DFT results

[DFT (r2SCAN)] AlTi2C (No. 194), V_Al–H complex, H coordinated by 3 Ti (remark: not checked against measurements): binding energy of interstitial H to the vacancy (positive if they attract, without zero-point energy) = 0.73 eV, binding energy of interstitial H to the vacancy (positive if they attract, with zero-point energy) = 0.77 eV
[DFT (r2SCAN)] RhSi (Pnma), H trapped at a vacancy of Si, H next to 3 Rh (remark: not checked against measurements): binding energy of interstitial H to the vacancy (positive if they attract, without zero-point energy) = 1.15 eV, binding energy of interstitial H to the vacancy (positive if they attract, with zero-point energy) = 1.15 eV